PtTlF6 in C2/m
functional: r2SCAN
DOS within ~0.2 eV of E_F: 0.235 states/eV per atom

Cu3AuZn4 in P4/mmm
functional: LDA
DOS within ~0.2 eV of E_F: 0.238 states/eV per atom

Ta2Ru2VN5 in P-6m2
functional: SCAN
DOS within ~0.2 eV of E_F: 0.614 states/eV per atom

InSn2 in Fmmm
functional: r2SCAN
DOS within ~0.2 eV of E_F: 0.470 states/eV per atom
avg. Fermi velocity v_F: 12.48 10⁵ m/s

MoCuAl2 in P4/mmm
functional: HSE06
DOS within ~0.2 eV of E_F: 0.208 states/eV per atom
spin polarisation of the electronic states near the Fermi level: 25.57 %
G_VRH: 98.24 GPa
isotropic Young's modulus in the Voigt–Reuss–Hill (VRH) scheme: 243.9 GPa
stiffness matrix element C11: 272.1 GPa
stiffness matrix element C12: 90.69 GPa

V2Al in Cmcm, +3% biaxial strain in the (010) plane
functional: r2SCAN
DOS within ~0.2 eV of E_F: 0.961 states/eV per atom
elastic strain energy: 13.89 meV per atom
average in-plane stress (σ_xx + σ_yy)/2 (tensile > 0): 5.207 GPa

MnGa in Pm-3m
functional: WC
DOS within ~0.2 eV of E_F: 0.838 states/eV per atom
avg. Fermi velocity v_F: 3.070 10⁵ m/s
spin polarisation of the electronic states near the Fermi level: -71.71 %
largest atomic spin magnetic moment: 1.784 μB

NbCo2Zn in Fm-3m, +2.4% biaxial strain in the (001) plane
functional: PBEsol
DOS within ~0.2 eV of E_F: 0.730 states/eV per atom
avg. Fermi velocity v_F: 2.300 10⁵ m/s
spin polarisation of the electronic states near the Fermi level: 22.97 %
largest atomic spin magnetic moment: 0.425 μB
elastic strain energy: 6.815 meV per atom
average in-plane stress (σ_xx + σ_yy)/2 (tensile > 0): 3.836 GPa

WRuAg2 in Cmcm, on the lattice of WRuIr2
functional: r2SCAN
DOS within ~0.2 eV of E_F: 0.697 states/eV per atom

Mg2PbGeBi4 in I-4
functional: r2SCAN+D3(BJ)
DOS within ~0.2 eV of E_F: 0.049 states/eV per atom

Sc3Pd2Ga3Si in P-62m
functional: LDA
remark: doubtful
DOS within ~0.2 eV of E_F: 0.384 states/eV per atom

HfZrSe3Te in P3m1, -0.75% uniaxial strain along [1-100]
functional: rVV10
DOS within ~0.2 eV of E_F: 0.211 states/eV per atom
elastic strain energy: 0.431 meV per atom
σ_uniaxial (tensile > 0): -0.600 GPa